First-principles data

ThNa2P2 (space group P-3m1), +3% uniaxial strain along [0001] | PET-OMat-S+D3(BJ) (machine-learned potential) | strain-induced change in total energy: 3.084 meV/atom | longitudinal stress in uniaxial tension (+) or compression (−): 1.364 GPa
CsPbTlCl6 (space group P312), +2% biaxial strain in the (11-20) plane | r2SCAN | strain-induced change in total energy: 0.824 meV/atom | average in-plane stress (tensile positive): 0.184 GPa